| Crystal | Space group | System | Theory | Remark | Result |
|---|---|---|---|---|---|
| tantalum hemicarbide | P-3m1, no. 164 | germanium impurity atoms dissolved, rich limits set by the pure elements or spontaneous vacancies, ignoring other compounds | r2SCAN | this method missed its lab check | equilibrium activation energy of diffusion by Ta vacancies, from its most stable site (Ta-rich) 8.90 eV; equilibrium activation energy of diffusion by Ta vacancies, from its most stable site (C-rich) 7.21 eV |
| tantalum mononitride | P-62m, no. 189 | rhenium impurity atoms dissolved, rich limits set by the pure elements or spontaneous vacancies, ignoring other compounds | PBEsol on r2SCAN geometries | the same calculation in r2SCAN missed its lab check; may not be converged with the cell's size; this route is in doubt | equilibrium activation energy of diffusion by Ta vacancies, from its most stable site (Ta-rich) 6.22 eV; equilibrium activation energy of diffusion by Ta vacancies, from its most stable site (N-rich) 3.53 eV |